trigonal Pt2Ga2Sn (P-3m1) was studied in HSE12, where its DOS within ~0.2 eV of E_F equals 0.162 states/eV per atom.